Calculated properties

## Nb5PdSe8 (space group P1, No. 1), two dopants in close proximity
GFN1-xTB (tight binding) results
remark: doubtful: it includes the strain energy of another functional's geometry
energy change ΔE on forming the pair from isolated defects: -0.152 eV

## In8MgSe7 (space group Cm, No. 8), two dopants in close proximity
BEEF-vdW results
remark: doubtful: it includes the strain energy of another functional's geometry
energy change ΔE on forming the pair from isolated defects: -1.080 eV